Q: What does LDA give for F1 Fe2 N1 in P4̄m2 (under 5 GPa pressure)?
A: The electronic DOS in a window of about ±0.2 eV centered on the Fermi energy is 0.899 states/eV per atom, the average band velocity magnitude at EF is 2.269 10⁵ m/s, the spin polarization ratio near the Fermi energy is -60.83 % and the maximum site-projected spin moment is 1.510 Bohr magnetons.

Q: What does PW91 give for epsilon-ZrH₂ in I4/mmm (under 8 GPa pressure)?
A: The electronic DOS in a window of about ±0.2 eV centered on the Fermi energy is 0.186 states/eV per atom.

Task: estimate the r²SCAN result for Re1 Ta1 W1 in Amm2.
Answer: electronic DOS in a window of about ±0.2 eV centered on the Fermi energy 0.449 states/eV per atom

Task: estimate the PW91 result for Hf1 Si4 Ti1 V2 in Pm (sheared by +4.5% between the [100] and [010] axes).
Answer: electronic DOS in a window of about ±0.2 eV centered on the Fermi energy 0.648 states/eV per atom

Task: estimate the r²SCAN result for AgIn2Bi2 in I4mm (on the lattice of CuIn2Bi2).
Answer: electronic DOS in a window of about ±0.2 eV centered on the Fermi energy 0.480 states/eV per atom

Q: What does RPBE give for Ag1 Li2 Sn1 in Fm3̄m?
A: The electronic DOS in a window of about ±0.2 eV centered on the Fermi energy is 0.314 states/eV per atom and the average band velocity magnitude at EF is 10.11 10⁵ m/s.

Task: estimate the PBEsol+D3 result for InSb3SeTe5 in Cm (remark: doubtful).
Answer: electronic DOS in a window of about ±0.2 eV centered on the Fermi energy 0.216 states/eV per atom

Q: What does r²SCAN give for α-MoSi2 in I4/mmm?
A: The electronic DOS in a window of about ±0.2 eV centered on the Fermi energy is 0.069 states/eV per atom.